Task: estimate the HSE06 result for BaCaCu8P4 [C2/m] (+0.75% biaxial strain in the (100) plane).
Answer: theoretical electronic band gap 0.0 eV

Task: estimate the r2SCAN+D3(BJ)-ATM result for Nb4Ag3 [P6/mmm].
Answer: average volume per atom 18 Å³ per atom

Task: estimate the DD-RSH-CAM result for ZnS [Cmcm].
Answer: theoretical minimum vertical band gap 3.613 eV
As measured, ZnS (cubic, F-43m) has a band gap of 3.8 eV (single crystal).

Q: What does HSE06 give for ordered K0.5Na0.5Zn0.5Cd0.5Sb0.5As0.5 [No. 156]?
A: The theoretical minimum vertical band gap is 0.799 eV and the median optical transition energy E_med is 3.570 eV.

Task: estimate the r²SCAN result for MnFeNi6 [P4/mmm] (at 8 GPa).
Answer: density of states N(E) averaged over approximately EF ± 0.4 eV 0.530 states/eV per atom, spin polarisation near the Fermi level -40.48 % and maximum local spin moment 3.515 μ_B

Q: What does r2SCAN+D3(BJ) give for BGa3N2Sb2 [No. 6]?
A: The density of states N(E) averaged over approximately EF ± 0.2 eV is 0.226 states/eV per atom.

Q: What does PBEsol give for Al2GeLa2Pb3 [No. 156] (under uniaxial strain of -1.6% in the [11-20] direction)?
A: The ⟨ε⊥⟩ is 0.675 %.

Q: What does EAM (force field) give for Al2Cu3Pt3 [No. 47] (remark: doubtful: it relaxed to a cell whose proportions differ from the given one's by over 8%)?
A: The VRH shear modulus G is 50.11 GPa, the Young's modulus (Voigt–Reuss–Hill average) is 136.4 GPa, the isotropic Poisson ratio (VRH) is 0.361, the isotropic aggregate VP is 4.261 km s⁻¹, the shear sound speed (polycrystalline) is 1.988 km s⁻¹ and the Debye temperature derived from elastic moduli is 279.3 K.

Q: What does r²SCAN give for RhCu5 [Cmmm]?
A: The Debye temperature derived from elastic moduli is 341.6 K.

Task: estimate the HSE06 result for Ni3PdS4 [No. 215].
Answer: density of states N(E) averaged over approximately EF ± 0.2 eV 0.367 states/eV per atom

Task: estimate the HSE06 result for CaO3Sn [No. 148] (-3% (0001) biaxial strain).
Answer: average electron effective mass 0.39 m₀

Task: estimate the PBEsol+DMFT result for Sc4RhCo2Hg [R-3m] (+2.4% biaxial strain in the (0001) plane, other dimensions held).
Answer: largest long-lived d-shell local moment in the paramagnetic state 0.479 μ_B, largest equal-time local magnetic moment of any d shell 1.499 μ_B and m*/m_band 1.551

Q: What does HSE06 give for Hf3N8Sc5 [No. 166]?
A: The formation energy from the elements is -2.0 eV per atom.

Task: estimate the HSE06 result for BiGaS4 [No. 65].
Answer: theoretical electronic band gap 0.0 eV

Task: estimate the HSE06 result for Br3ClCs2Ge [No. 71] (-1% (001) biaxial strain).
Answer: theoretical electronic band gap 1.9 eV

Q: What does r²SCAN give for CoNi6Sn [No. 123]?
A: The crystal density is 9.437 g cm⁻³, the ⟨dNN⟩ is 2.489 Å, the lattice parameter a is 3.615 Å, the c lattice constant is 14.27 Å and the mean distance between the cobalt site and the 12 closest atoms is 2.490 Å.

Task: estimate the PBEsol result for GaH5Na2 [No. 123].
Answer: average volume per atom 12 Å³ per atom

Task: estimate the PET-OMat-S (machine-learned potential) result for Cd3Sn2S2Te3 [R3m].
Answer: formation energy from the elements -0.3 eV per atom

Task: estimate the HSE06 result for Gd2S3-type O3Y2 [No. 62] (under uniaxial strain of -1% in the [010] direction).
Answer: lattice parameter a 5.964 Å, b 3.271 Å, c lattice constant 12.97 Å, crystal density 5.928 g cm⁻³, ⟨dNN⟩ 2.251 Å and shortest O–neighbor distance in the first coordination shell 2.205 Å
Measurements on unstrained O3Y2 (cubic, Ia-3) find a density of 5.03 g/cm³ (X-ray density).

Task: estimate the r²SCAN result for Ag2NiO4Pb [No. 10] (remark: not the ground state).
Answer: mean distance between the silver site and the 6 closest atoms 2.813 Å

Q: What does LDA give for Cd3S2Te4Zn3 [No. 6] (remark: doubtful: it includes the strain energy of another functional's geometry)?
A: The formation energy from the elements is -0.4 eV per atom.

Q: What does WC give for CdP2Si [No. 122] (under uniaxial strain of -0.8% in the [110] direction)?
A: The mh* (harmonic average over directions) is 0.272 m₀.
Experiment gives unstrained CdP2Si (chalcopyrite, I-42d) a hole mass of 0.7 m_e.

Task: estimate the SOGGA11 result for Pd4Ta [No. 87].
Answer: formation energy from the elements -0.4 eV per atom

Task: estimate the r2SCAN0 result for Mg3Hg3Se4Te2 [P3m1] (at 3 GPa).
Answer: average volume per atom 28 Å³ per atom